Computed values

rhombohedral TlCu2InCl6 in R-3, no. 148, Sn-on-In substitution, 1 in 4 | r²SCAN | theoretical widest gap near the Fermi level 1.358 eV | theoretical gap between filled and empty levels 0.000 eV
monoclinic Mn2CrCo6Ge3 in C2/m, no. 12 | GGA-PBEsol | density of states within about 0.4 eV of the Fermi level 0.593 states/eV per atom | spin polarisation near the Fermi level 59.12 % | largest spin moment on one atom 2.893 μB | energy of mixing from MnCo2Ge and CrCo2Ge in the P4/mmm structure 4.187 meV/atom